First-principles data

| compound | symmetry | method | result |
|---|---|---|---|
| Al3Ga2Mg3Pd | P-62m | PBEsol | bulk modulus 72 GPa |
| MnCoNi2B4 | Pm | PBEsol | calculated energy gap 0.00 eV |